r2SCAN+rVV10 gives P6322 BaAl2O4(0001) on P-3c1 Mg4Nb2O9(0001) a work of separation (WoS) of 2.91 J/m^2, a shortest distance across the interface of 2.09 Å and an interface dipole barrier of 0.902 eV.

r2SCAN+rVV10 with HSE06 band edges predicts that the zirconium trialuminide (001)/orthorhombic strontium zirconate (010) interface (remark: this method failed a lab check: a barrier's change between two metals on one substrate) has an n-type barrier height of 1.18 eV and a p-type barrier height of 4.13 eV.